Task: estimate the r2SCAN+U result for the (10-14) surface of ilmenite-type CoMnO<sub>3</sub> (outermost layer O, subsurface 2 O).
Answer: empty surface states below conduction bottom 0.31 eV and tensile surface stress averaged over directions 2.4 N/m

Task: estimate the r2SCAN+rVV10 result for the (001) surface of MgMnSe<sub>2</sub> (No. 115) (outermost layer a half-occupied layer of Mn, subsurface Se).
Answer: empty surface states below conduction bottom 0.86 eV and tensile surface stress averaged over directions -0.4 N/m